Relaxed structures from a DFT study of the aqueous cleavage of the Si-Ge bond of Si(GeH3)2(OH)-GeH3 (a cluster model of SiGe) by OH⁻ with N(CH3)4⁺; 3 further explicit waters, its parts already together

They can include metastable forms and fragments. Learned potentials proposed many of the starting structures.

The reactants' complex (4 C, 3 Ge, 29 H, 1 N, 5 O and 1 Si atoms, singlet), relaxed in B3LYP-D4 in a continuum of water:
43
pbc="F F F"
O 0.35 0.162 1.395
Si -0.02 -1.407 1.537
Ge 0.705 -2.728 -0.347
Ge 1.019 -2.408 3.466
Ge -2.388 -1.771 1.762
O 2.501 0.744 -0.027
C -1.674 1.32 -3.891
N -0.838 1.085 -2.669
C 0.362 0.264 -3.034
C -0.391 2.4 -2.105
C -1.649 0.355 -1.641
O -1.57 2.004 1.461
O 1.401 1.289 3.574
O 3.926 0.908 2.385
H 1.66 0.523 0.477
H 0.84 -4.22 0.047
H -0.261 -2.678 -1.553
H 2.092 -2.278 -0.869
H 0.586 -3.881 3.661
H 0.659 -1.656 4.773
H 2.564 -2.403 3.368
H -3.186 -1.252 0.542
H -2.973 -1.064 3.009
H -2.718 -3.277 1.904
H 2.685 -0.052 -0.549
H -2.544 1.923 -3.606
H -1.066 1.851 -4.632
H -1.994 0.348 -4.284
H 0.018 -0.691 -3.448
H 0.955 0.095 -2.129
H 0.947 0.817 -3.779
H 0.221 2.206 -1.217
H -1.28 2.982 -1.835
H 0.195 2.925 -2.868
H -2.526 0.963 -1.393
H -1.025 0.21 -0.753
H -1.954 -0.612 -2.057
H -1.613 2.267 2.392
H -0.855 1.306 1.431
H 0.97 0.86 2.777
H 1.197 0.697 4.314
H 3.55 0.827 1.48
H 3.123 1.046 2.935

The products' complex (4 C, 3 Ge, 29 H, 1 N, 5 O and 1 Si atoms, singlet), relaxed in B3LYP-D4 in a continuum of water:
43
pbc="F F F"
O 0.955 -3.31 -0.525
Si 0.645 -1.745 -1.022
Ge 2.799 -0.67 -1.246
Ge -0.321 -1.996 -3.21
Ge -2.619 -3.499 1.16
O -0.306 -0.921 -0.037
C 0.235 4.435 0.142
N 0.105 2.944 0.202
C 1.357 2.355 0.78
C -1.063 2.579 1.069
C -0.108 2.403 -1.181
O -2.682 -0.143 -0.864
O 0.345 -0.937 2.478
O 1.735 -3.257 2.119
H -1.282 -4.028 1.702
H 3.814 -1.518 -2.058
H 3.474 -0.4 0.125
H 2.734 0.703 -1.961
H 0.595 -2.768 -4.194
H -1.675 -2.748 -3.191
H -0.593 -0.619 -3.864
H -2.902 -2.107 1.748
H -3.749 -4.461 1.576
H -2.566 -3.416 -0.374
H -1.78 -0.452 -0.546
H 0.389 4.813 1.159
H -0.686 4.848 -0.286
H 1.095 4.683 -0.492
H 1.5 2.764 1.787
H 2.199 2.623 0.132
H 1.24 1.268 0.822
H -0.888 2.983 2.073
H -1.143 1.488 1.104
H -1.969 3.016 0.633
H -0.184 1.312 -1.115
H -1.035 2.831 -1.581
H 0.748 2.692 -1.801
H -3.238 -0.933 -0.813
H 1.259 -3.388 0.415
H 0.082 -0.875 1.499
H 0.923 -0.176 2.635
H 1.306 -3.953 2.64
H 1.253 -2.422 2.359

An intermediate (4 C, 3 Ge, 29 H, 1 N, 5 O and 1 Si atoms, singlet), relaxed in B3LYP-D4 in a continuum of water:
43
pbc="F F F"
O 0.344 0.242 -1.467
Si -1.025 1.194 -1.213
Ge -1.769 2.023 0.931
Ge 0.63 3.18 -1.345
Ge -2.25 2.124 -3.075
O -2.063 -0.304 -1.152
C 2.153 0.534 1.548
N 1.828 -0.794 2.164
C 2.652 -0.99 3.4
C 2.128 -1.886 1.182
C 0.373 -0.833 2.521
O -1.991 -1.697 -3.499
O -1.541 -2.619 0.163
O 0.243 -2.567 -1.998
H 0.226 -0.727 -1.575
H -0.605 2.357 1.899
H -2.739 1.111 1.736
H -2.522 3.366 0.728
H 1.89 3.112 -0.406
H 1.311 3.414 -2.744
H 0.091 4.622 -1.027
H -1.529 1.808 -4.416
H -3.704 1.606 -3.264
H -2.351 3.671 -3.02
H -2.992 -0.09 -0.978
H 3.22 0.547 1.296
H 1.546 0.655 0.646
H 1.921 1.321 2.275
H 2.42 -0.184 4.105
H 3.712 -0.959 3.119
H 2.4 -1.965 3.835
H 1.518 -1.726 0.287
H 1.882 -2.848 1.646
H 3.195 -1.843 0.931
H -0.212 -0.698 1.606
H 0.151 -1.806 2.973
H 0.165 -0.022 3.229
H -1.815 -1.052 -4.201
H -2.087 -1.153 -2.675
H -2.296 -3.197 -0.022
H -1.779 -1.747 -0.25
H -0.296 -2.775 -1.203
H -0.434 -2.404 -2.689

An intermediate (4 C, 3 Ge, 29 H, 1 N, 5 O and 1 Si atoms, singlet), relaxed in B3LYP-D4 in a continuum of water:
43
pbc="F F F"
O -0.686 0.935 1.021
Si 0.792 1.549 1.45
Ge 1.952 1.966 -0.609
Ge 1.954 0.072 2.936
Ge -1.871 -1.705 2.578
O 0.639 2.963 2.291
C -0.729 -3.682 -1.16
N 0.125 -2.476 -1.414
C -0.755 -1.288 -1.661
C 0.988 -2.216 -0.217
C 0.992 -2.716 -2.612
O -1.528 4.57 -1.134
O -2.101 1.905 -1.091
O 0.273 5.16 0.812
H -1.077 0.15 1.534
H 1.052 2.7 -1.629
H 2.421 0.654 -1.273
H 3.206 2.841 -0.384
H 1.232 -0.045 4.297
H 2.129 -1.348 2.366
H 3.367 0.638 3.213
H -2.779 -2.748 1.774
H -2.786 -1.706 3.89
H -0.846 -2.806 3.118
H -2.373 5.031 -1.022
H -1.349 -3.489 -0.277
H -0.072 -4.542 -0.986
H -1.359 -3.853 -2.041
H -1.39 -1.14 -0.781
H -0.118 -0.41 -1.819
H -1.366 -1.485 -2.549
H 0.34 -2.021 0.644
H 1.614 -1.341 -0.424
H 1.611 -3.1 -0.038
H 0.347 -2.909 -3.477
H 1.633 -3.582 -2.411
H 1.602 -1.821 -2.782
H -0.411 4.972 0.117
H -1.755 3.605 -1.118
H -1.598 1.51 -0.336
H -1.716 1.501 -1.883
H 0.477 3.799 1.771
H -0.079 5.905 1.321
